Computed values

Task: estimate the DFT-HSE06 result for Ge on Si's site next to P on Si's site in beta-Si3N4 in P63/m.
Answer: pair binding energy for E_F at the VBM (positive = bound) 0.06 eV, pair binding energy for E_F at midgap (positive = bound) 0.06 eV and pair binding energy for neutral pair from neutral constituents (positive = bound) 0.20 eV